Simulation summary

1. Rh_2/NiAl(110) (clean surface), before reaction with the surface: RPBE (remark: the same calculation in r2SCAN+rVV10 missed its lab check) energy of the heaped or upright form less the flat-lying form 2.61 eV
2. a-HfO2 with an OH site density of 6.7 sites/nm², reaction [C4H9S]* + HfCl4 → Cl* + [C4H9S]HfCl3 at a full inhibitor layer of butanethiol (bound by BuSH + OH* → C4H9S* + H2O; 3.3 per nm²), less one molecule per cell,, 10 Pa gas pressure, 1.19 nm² cell: transition-state theory on HSE06-D3(BJ)//r2SCAN+rVV10 (remark: not checked against measurements; from a constrained structure, not a true saddle; one patch of a glass that a learned potential made; the constraint may raise the top; with estimated vibrations) log10[k(250 °C)/s⁻¹] for the adsorbed precursor state reacting 5.8
3. LiB (space group P63/mmc): HSE06 (remark: not checked against measurements; the lattice has imaginary phonons at 295 K in one or more functionals) (ρ₀λ)_a, constant mean free path 61.1 ×10⁻¹⁶ Ω m², ρλ along the c axis at constant λ 7.60 ×10⁻¹⁶ Ω m², orientation-averaged ρ₀λ figure of merit in the constant-mean-free-path approximation 18.3 ×10⁻¹⁶ Ω m²
4. SiMe3Cl adsorbed on Mo(110), with half a layer of O in threefold hollows (2×1), molecular adsorbate, areal density 0.89 nm⁻²: RPA@PBEsol//r2SCAN+rVV10 (remark: not checked against measurements; at best metastable, as a reacted form is lower in r2SCAN+rVV10) adsorption energy E_ads (negative = exothermic) -0.53 eV
5. AlMe2Cl adsorbed on hydroxylated wurtzite ZnO(0001), with 5.6 bridging OH per nm², coverage 0.92 per nm², reacted: split into AlC2H6 (on O) and Cl (on Zn), 1 Al-Cl bond opened: r2SCAN+rVV10 (remark: not checked against measurements; the slab has an unscreened polarization field; counts from the monomer, though the vapour can be largely dimers; other products may be lower) reactive adsorption energy relative to the gas-phase molecule (negative = exothermic) -3.97 eV
6. CCHCO* fragmentation step giving CHC* + CO* on an Ir(211) slab: r2SCAN+rVV10//rev-vdW-DF2 (remark: the same calculation in rev-vdW-DF2 missed its lab check) barrier height from the adsorbed reactant to the transition state 0.37 eV
7. amorphous In-Ga oxide (In:Ga = 1:2), In atom (bonded to 5 O; 3.56 Å from the defect) at an O vacancy holding two H (charge 0; as two H on metals; the missing O was bonded to 4 Ga; nearest metals Ga at 1.6 Å, Ga at 2.1 Å, Ga at 2.3 Å, Ga at 2.3 Å and Ga at 3.2 Å): r²SCAN (remark: not checked against measurements; a learned potential made the glass; with the core hole its sign may differ) ΔEB(In 1s, initial state) with respect to the pristine-film In average -0.10 eV, initial-state indium 1s core-electron binding energy minus that of the same atom without the defect -0.06 eV
8. rhombohedral indium gallium zinc oxide (space group R3m, rhombohedral), Nb(Zn), modeled as ordered, 1 x 10^20 defects per cm^3 of charge +3, ignoring phonon scattering by free carriers, mean over all directions: PBEsol (partly with r2SCAN force constants) + T-matrix and Boltzmann transport (remark: the same calculation in r2SCAN missed its lab check on dopants that give free carriers; the real, disordered material conducts heat much less well) lattice thermal conductivity κL at 300 K in the mass-only approximation for defect scattering 22.4 W/mK
9. 3C-SiC (space group F-43m), vacancy of Si, 3C polytype, charge +1, spin 1/2, about C2v symmetry, nucleus: C with 4 Si at 1.89 to 1.90 Å, 2.94 Å from the atom with the most spin, mean of 4 alike: HSE06 (remark: a lower, rearranged state exists; the state is in doubt; may be spin-contaminated) A_iso(¹³C) 15.3 MHz, ¹³C anisotropic hyperfine parameter b (A∥ = a + 2b) 3.89 MHz, net spin within the atom's Voronoi cell 0.036 electrons, l = 0 projected spin population in the atom's PAW sphere 0.003 electrons, Np↑ − Np↓ in the atom's PAW sphere 0.020 electrons
10. Ti(CH3CH(CH3)O)4 adsorbed on Si-terminated C54-TiSi2(111): detailed balance with unit sticking on rev-vdW-DF2 (remark: this method missed its lab check on binding energies) log₁₀ of the desorption rate coefficient in s⁻¹ at 200 °C 2.6, log₁₀ of the desorption rate coefficient in s⁻¹ at 300 °C 5.8, log₁₀ of the desorption rate coefficient in s⁻¹ at 400 °C 8.1
11. the gas-phase reaction GaMe3(py) → GaMe3 + pyridine, py: pyridine: ωB97M-V//PBE0-D3(BJ) (remark: this method missed its lab check) bond-breaking enthalpy at 298 K 76.1 kJ/mol, ΔG_rxn at 298 K and 1 bar 28 kJ/mol, ΔG_rxn at 500 K and 1 bar -5 kJ/mol, ΔG_rxn at 700 K and 1 bar -37 kJ/mol
12. acid–base equilibrium [RuO(H2O)5]²⁺ ⇌ H⁺ + [Ru(OH)3(H2O)3]⁺ in aqueous medium: PBE0-D3(BJ)/SMD//B3LYP-D4 with no outer waters and a literature proton hydration energy (remark: the same calculation in ωB97M-V/SMD missed its lab check; the method's mean absolute error on like measurements is 4.1 log units) acidity constant pK_a at 25 °C -2.8
13. zinc blende Si0.5Ge0.5 (space group F-43m, cubic), V(Ge), an ordered alloy, charge -2, spin 1, about D2d symmetry, nucleus: Ge with 4 Si at 2.40 to 2.42 Å, 6.37 Å from the atom with the most spin, mean of 4 alike: DD-PBE0 on HSE06 geometries (remark: a lower, rearranged state exists; the state is in doubt; the isotropic part lacks core polarization) ⁷³Ge Fermi contact hyperfine interaction -1.80 MHz, uniaxial part (A∥ − A_iso)/2 of the Ge-73 hyperfine tensor -0.45 MHz
14. clean W(110), reaction thiophene → C4H3S* + H* (by C-H scission), 10 Pa gas pressure, 1.13 nm² cell: transition-state theory on r2SCAN+rVV10 (remark: this method missed its lab check on sticking probabilities; assumes that the H is carried off; with estimated vibrations) base-10 logarithm of the per-site net rate in s⁻¹ at 150 °C, assuming no competing reactions 3.5, base-10 logarithm of the per-site net rate in s⁻¹ at 250 °C, assuming no competing reactions 4.3, base-10 logarithm of the per-site net rate in s⁻¹ at 350 °C, assuming no competing reactions 4.4, base-10 logarithm of the per-site net rate in s⁻¹ at 450 °C, assuming no competing reactions 4.3
15. reaction TiF4(PH3)(g) + e⁻ → TiF3(PH3)⁻(g) + F(g): PBE0-D3(BJ)//ωB97X-D3(BJ) (remark: not checked against measurements) 0 K thermochemical threshold energy 4.57 eV
16. wurtzite AlN (space group P63mc), Ga on Al's site next to a vacancy of N, charge +1, atom: Al with 3 N at 1.86 to 1.87 Å, 2.0 Å from the defect: r²SCAN (remark: the vacancy's electrons may be shared out unevenly) Al Bader charge q (ground state) 2.15 e, Δq_Bader(Al) relative to the pristine bulk -0.26 e
17. α-aluminum oxide (space group R-3c, rhombohedral), O(i), most stable configuration of each charge state: r²SCAN (remark: not checked against measurements) V_rel (q = +1, EF = VBM) 10.1 Å3, relaxation volume in charge state +1 with the Fermi level at the conduction band minimum 18.0 Å3
18. C (space group Fd-3m), interstitial Cl, charge -1, no free-carrier scattering, 1e20 defects/cm³: PBEsol (partly with r2SCAN force constants) + T-matrix and Boltzmann transport (remark: the same calculation in r2SCAN missed its lab check on dopants that give free carriers; from a small supercell, whose images affect the defect strongly) average inverse relaxation time for phonon-defect scattering at 4 THz 0.75 ns⁻¹, average inverse relaxation time for phonon-defect scattering at 6 THz 11 ns⁻¹, average inverse relaxation time for phonon-defect scattering at 8 THz 87 ns⁻¹, average inverse relaxation time for phonon-defect scattering at 12 THz 130 ns⁻¹, average inverse relaxation time for phonon-defect scattering at 16 THz 150 ns⁻¹, average inverse relaxation time for phonon-defect scattering at 24 THz 150 ns⁻¹
19. gaseous Al(acac)2⁻, singlet, anion of: bis(acetylacetonato)aluminium: ωB97X-D3(BJ) (remark: a ground state's spin is unsure) Hirshfeld charge on Al 0.64 e, Hirshfeld charge on each acetylacetonato ligand -0.82 e
20. SiO2 (amorphous, 4.1 surface OH per nm²), C atom (in CH3; bonded to 3 H, and to O of the surface) of reacted CH2 (turned into CH3 (with H from the slab, on O)), 0.69 nm⁻² coverage: PBEsol ΔSCF on r2SCAN+rVV10 geometries (remark: its lab check passed, but had no case like this; one small patch, and a learned potential made the glass; the surface is metastable, as it has a lower form; other products may be lower) C 1s binding energy (referenced to the vacuum level of the adsorbate-free surface, calibrated to one measured line) 292.35 eV
21. Si(111) covered with hydrogen except at the reacting site, band of the umbrella of SiH3 bonded to Si (one mode per cell) at the reacting site after the step SiH4(g) → SiH3* + H* (at two neighbouring top atoms (bare Si and bare Si)), A_cell = 1.2 nm²: PBEsol (remark: not checked against measurements; the product may have lower forms; rough, from few k-points) IR band intensity per simulation cell (sum over both field directions parallel to the surface) 0.0 km/mol
22. amorphous SrTiO3 network, reaction Ti-O + H2O → Ti-OH + H-O of one molecule with one Ti-O bond, site-averaged over 3 representative bonds: rev-vdW-DF2 on r2SCAN+rVV10 geometries (remark: barely checked against measurements; a learned potential made the glass; probably about 0.2 eV too low, to judge by coupled cluster on molecules; the search is unsure in glasses with a metal; at some sites the attacked bond doesn't fully break; at some sites a higher saddle may lie on the way) barrier height ΔE‡ relative to the infinitely separated molecule and glass 0.74 eV
23. amorphous InGaZnO_x (In/Ga/Zn molar ratio 3/1/1), In atom (neighbours O at 2.07, 2.16, 2.17 and 2.19 Å; H at 1.85 Å; nearest metal In at 3.13 Å; 1.85 Å from the defect) at an O vacancy holding two H (charge 0; as two H on metals; the missing O was bonded to 3 In; nearest metals In at 2.0 Å, In at 2.2 Å, In at 2.5 Å, Zn at 2.6 Å and In at 3.6 Å): LAK on r2SCAN geometries (remark: such values missed their lab check, which had only other elements; a learned potential made the glass) ¹¹⁵In quadrupole coupling C_Q (eQV_zz/h) 172 MHz, EFG tensor asymmetry 0.89
24. amorphous ternary oxide containing indium and gallium in a mole ratio of 1 to 5, O atom (bonded to 2 In and 2 Ga; 3.84 Å from the defect) at interstitial H (charge -1; as a hydroxyl; nearest metals Ga at 2.4 Å, Ga at 2.7 Å, In at 2.7 Å, Ga at 2.9 Å and Ga at 3.6 Å): HSE06 on r2SCAN geometries (remark: such values missed their lab check; a learned potential made the glass; metals trap two of the electrons, and in HSE06 such forms are almost never as stable as charge +1; includes a lasting rearrangement of the glass) nuclear quadrupole coupling constant C_Q of ¹⁷O -3.38 MHz